Computed values

At the HSE06@PBE level, rhombohedral InGaO3 (space group R-3) (ε_biax = +1% in the (0001) plane) shows a calculated minimum direct band gap of 3.069 eV. In the lab, unstrained InGaO3 (β-Ga2O3 type, C2/m) shows a band gap of 3.3 eV (approximate).